Calculated properties

We ran PBEsol (partly with r2SCAN force constants) + T-matrix and Boltzmann transport on interstitial Pd in diamond cubic Si (Fd-3m) (neutral, 1e20 defects/cm³) (remark: the same calculation in r2SCAN missed its lab check; rough, as an atom is too loosely held to be harmonic) and found that its mean phonon relaxation rate due to defect scattering at 1 THz is 14 ns⁻¹, its mean phonon relaxation rate due to defect scattering at 1.5 THz is 38 ns⁻¹, its mean phonon relaxation rate due to defect scattering at 2 THz is 15 ns⁻¹, its mean phonon relaxation rate due to defect scattering at 3 THz is 44 ns⁻¹, its mean phonon relaxation rate due to defect scattering at 4 THz is 70 ns⁻¹ and its mean phonon relaxation rate due to defect scattering at 6 THz is 100 ns⁻¹.

When the gas-phase dissociation TiCp(NMe2) → TiCp + NMe2 is calculated with CCSD(T)//ωB97X-D3(BJ) (remark: not checked against measurements; a ground state's spin is unsure), the D_0 is 3.84 eV.